DFT results

We ran RPBE on rescaled r²SCAN geometries on a free-standing [2$\bar{1}$$\bar{1}$0] nanowire (d = 1.21 nm) of MoP in #187 (26-atom Mo$_{13}$P$_{13}$ repeat unit) (remark: not checked against measurements) and found that its excess energy over the bulk crystal (0 K) is 0.624 eV/atom and its excess energy per nominal surface area (0 K) is 2.08 J/m².